Computed values

With PBEsol, we obtain for Co4Cu3Ti (I4/mmm) (using the TiCo4Al3 cell parameters) a mean nearest-neighbour distance of 2.445 Å and an average Cu-site bond length (8 nearest neighbors) of 2.462 Å. As measured, Pt3Zr (P63/mmc) has a formation enthalpy of -552 kJ/mol (298 K). With PBEsol, we obtain for L12 Pt3Zr a formation energy per atom of -1.06 eV atom⁻¹. With PBEsol, we obtain for BaCaAs12 (Pm) a formation energy per atom of -0.19 eV atom⁻¹. With SCAN, we obtain for CdLiRbTe2 (I-4m2) a calculated band gap of 1.81 eV.